DFT results

1. La3Au3Sb2AsH3 (R3): WC (remark: doubtful: it includes the strain energy of another functional's geometry) alloy formation enthalpy from the P3m1 parent compounds LaAuAsH and LaAuSbH 2.753 meV atom⁻¹